Calculated properties

Within r2SCAN+D3(BJ)+SOC, a substitutional phosphorus impurity at the germanium site (P$_{Ge}$) (site 2 of 5) in Sn$_{2}$Ge$_{5}$ [P$\bar{1}$, No. 2] (1-in-20 replacement) (remark: doubtful: it includes the strain energy of another functional's geometry) is found to have a ΔE$_{sub}$ of 0.55 eV.

Zr substituting for Ta in TaVAl6 [P4/mmm] (1 in 4) was studied in MS1 (remark: doubtful: it includes the strain energy of another functional's geometry), where its ΔE$_{sub}$ equals -0.46 eV.

A substitutional niobium impurity at the molybdenum site (Nb$_{Mo}$) (site 3 of 5) in ordered W$_{0.375}$Mo$_{0.625}$ [Pmm2, No. 25] (1-in-20 replacement) was studied in r2SCAN+D3(BJ)-ATM+SOC (remark: doubtful: it includes the strain energy of another functional's geometry), where its ΔE$_{sub}$ equals -0.37 eV.

Within PBEsol+D3(BJ), a substitutional aluminum impurity at the gallium site (Al$_{Ga}$) in Ag$_{2}$GaBSe$_{4}$ [I$\bar{4}$, No. 82] (1-in-4 replacement) (remark: doubtful: it includes the strain energy of another functional's geometry) is found to have a ΔE$_{sub}$ of -0.53 eV.